Q: What does r2SCAN give for orthorhombic CsSc8Te10 in Pmm2?
A: The shear modulus G is 18 GPa and the modulus of elasticity in tension is 45 GPa.

Q: What does r2SCAN give for hexagonal Gd6LaN10NaZr2 in P-6m2?
A: The volume per atom is 14.9 Å3/atom.

Q: What does a hydrogen-like model (on r2SCAN+rVV10's band mass) give for interstitial H in PdSiSe in Pca21 (remark: a hydrogen-like estimate)?
A: The donor ionization energy is 0.00 eV and the depth of the defect's deepest level from the nearer band edge is 0.00 eV.

Task: estimate the r2SCAN result for trigonal C2GaHf2Ta in P-3m1.
Answer: mean specific surface energy of the Wulff polyhedron 1.77 J m⁻², flatness of the Wulff construction 1, elongation of the equilibrium crystal shape 1, Wadell sphericity of the Wulff polyhedron 0.84 and 5 nm particle formation energy -0.597 eV/atom

Task: estimate the HSE06 result for triclinic AlGa3Nd4O16Sr4 in P1 (remark: 4f levels left out).
Answer: computed bandgap energy 5.19 eV

Q: What does rev-vdW-DF2 give for rhombohedral As2Ge3Te6 in R3m?
A: The net spin moment is 0.00 μB per atom.

Q: What does r2SCAN+rVV10 give for a (100)-oriented surface of monoclinic Al5K3Te8 in C2?
A: The specific surface energy is 0.43 J m⁻².

Q: What does HSE06 give for Ca26RuC27Se9 in P3m1?
A: The computed bandgap energy is 1.81 eV.

Task: estimate the an optimally tuned hybrid (PBE-based) result for monoclinic GaH2O4Tl in P2_1/m.
Answer: tuned percentage of short-range HF exchange 23.2 % and quadratic spread of the Wannier function used to tune the functional 1.17 Å²

Task: estimate the r2SCAN+U result for rhombohedral CuNbO3 in R3c.
Answer: mass density 6.08 g cm⁻³ and formation energy ΔEcp relative to the most competing phases 53 meV/atom

Task: estimate the HSE06 result for triclinic Al2AsInMgSe4 in P1.
Answer: computed minimum direct energy gap 2.79 eV and computed E_gap with SO coupling 2.70 eV

Q: What does r2SCAN give for rhombohedral LuMgO6ScTi in R-3?
A: The computed bandgap energy is 3.36 eV.